[LDA] hexagonal KSnP (space group P63mc), neutral phosphorus vacancy, 24-site supercell, all Δμ = 0 relative to the elemental phases (remark: doubtful: it includes the strain energy of another functional's geometry): defect formation enthalpy ΔHf = 1.7 eV
[PBEsol] tetragonal Zr2Ga (space group I4/mcm): length of lattice vector a = 6.623 Å, lattice parameter c = 5.399 Å [experiment: a = 6.712, c = 5.443 Å (CuAl2 type)]
[RPBE] trigonal Hf2CN (space group P-3m1), neutral carbon-on-nitrogen antisite, 36-site supercell, all Δμ = 0 relative to the elemental phases (remark: doubtful: it includes the strain energy of another functional's geometry): defect formation enthalpy ΔHf = 2.0 eV
[PBEsol] Mn2FeSn (space group Ama2), (100) surface, 6.3 Å film: maximum local spin moment = 3.207 Bohr magnetons
[optB88-vdW] monoclinic WMoS2Se2 (space group Pm), nanosheet, number of layers: 1: electron affinity (EA) = 4.1 eV
[HSE06] H2MnO2, nanosheet: E_vac − E_VBM = 3.3 eV
[PBE0@PBE] theta-aluminum(III) oxide, (100) surface, 11.6-Å-thick slab: electron affinity (EA) = 1.9 eV [experiment: Al2O3 (phase not stated): electron affinity 1.35 eV]
[PBE] tetragonal RuNiAl2 (space group P4/mmm), neutral nickel-on-aluminum antisite, 32-site supercell, all Δμ = 0 relative to the elemental phases (remark: doubtful: it includes the strain energy of another functional's geometry): defect formation enthalpy ΔHf = 1.6 eV
[PBE0@PBE] portlandite CaH2O2, nanosheet, 2 ML: theoretical band-gap energy = 6.1 eV
[PBEsol] CaMg2Sb2 (space group P-3m1), (10-11) surface, 17.7 Å film: E_surf = 0.8 J m-2
[PBEsol] monoclinic Ir4ZnAlB4 (space group C2/m): frequency of the lowest Γ-point optical mode (negative values denote imaginary frequencies) = 63.38 cm⁻¹
[PBEsol] Co2HfSi2 (space group I4/mmm), Ru substituting for Co, 1 in 10: length of lattice vector a = 3.722 Å, lattice parameter c = 9.518 Å, avg. dopant–NN distance (4 neighbors) = 2.287 Å, relative change in mean atomic volume = 1.780 %
[HSE06] cubic cesium hexabromostannate(IV), bromine-site selenium, x_Se = 4.17% (remark: doubtful): theoretical widest DOS gap near the Fermi level EF = 1.325 eV
[LDA] Sr2CuO4, film with its surfaces parallel to the (001) planes, thickness t ≈ 12 Å (ordered-cell indices) (remark: doubtful): average DOS within approximately ±0.2 eV of the Fermi level = 0.627 states/eV per atom
[PBEsol+D3] cubic Li3Cd (space group Fm-3m), (110) surface, 4.7-Å-thick slab: average DOS within approximately ±0.2 eV of the Fermi level = 0.583 states/eV per atom
[rev-vdW-DF2] hexagonal MoSeTe (space group P63mc), nanosheet, 4 ML: mean nearest-neighbor separation = 2.610 Å, distance between the outermost atomic planes = 23.77 Å, average spacing between neighboring layers = 6.760 Å